(110)-oriented MgSr$_{4}$Ba$_{5}$ surface (P4/mmm), 6.1-Å-thick slab by MACE-MPA-0 (machine-learned potential) => surface energy γ 0.3 J/m2
ZrCo2Al (Fm-3m), (110) surface, 10.6 Å film by rVV10 => work function 4.3 eV
(110)-oriented AlIn$_{3}$Pd$_{4}$ surface (P4/mmm), 6.6-Å-thick slab by DFT-HSE06 => calculated E$_{gap}$ 0.0 eV
CuPd$_{14}$Ta (P4/mmm) by DFT-r2SCAN => lattice parameter a 5.546 Å, c 7.721 Å
NiRuSc$_{2}$ (P4/mmm) by DFT-r2SCAN => average volume per atom 16 Å³/atom
(100)-oriented FeScSi surface (I4/mmm), 3.8-Å-thick slab by HISS => DOS near E$_{F}$ (about ±0.2 eV) 0.301 states/eV per atom, spin polarization near E$_{F}$ -22.16 %, maximum spin magnetic moment on a single atom 3.021 μB
Hf5In3 (Cmmm), neutral Hf vacancy (site 3 of 3), 32-atom cell by N12 => DOS near E$_{F}$ (about ±0.4 eV) 0.885 states/eV per atom
Hg$_{2}$CdTe$_{3}$ (P3m1), neutral Li$_{\mathrm{i}}$ center, 36-atom supercell, elemental reference states by r2SCAN+D3(BJ) (remark: doubtful: it includes the strain energy of another functional's geometry) => ΔE$_{f}$ -0.8 eV
In4Ga4As3Sb5 (Pmm2), neutral As vacancy (site 2 of 3), 32-atom cell, from the pure elements by DFT-r2SCAN => ΔE$_{f}$ 2.9 eV
PdAu (C2/m), neutral Pd vacancy, 36-atom cell by r2SCAN+D3(BJ)-ATM => DOS near E$_{F}$ (about ±0.4 eV) 0.831 states/eV per atom
Ga$_{6}$PAs$_{2}$Sb$_{3}$ (P1), Sn$_{\mathrm{Sb}}$ center (site 3 of 3), 1 out of 6 by DFT-PBEsol => energy of substitution 0.5 eV
Fe6SiGe2 (P-62m), (10-10) surface, 16.7 Å film by HSEsol => work function 4.6 eV